DFT results

CHCCCH on Rh(100); rev-vdW-DF2; nearest-neighbour C_ads–Rh_surf distance: 2.08 Å; intramolecular C–H bond length of the adsorbed species: 1.10 Å; maximum C-C bond length within the adsorbate: 1.40 Å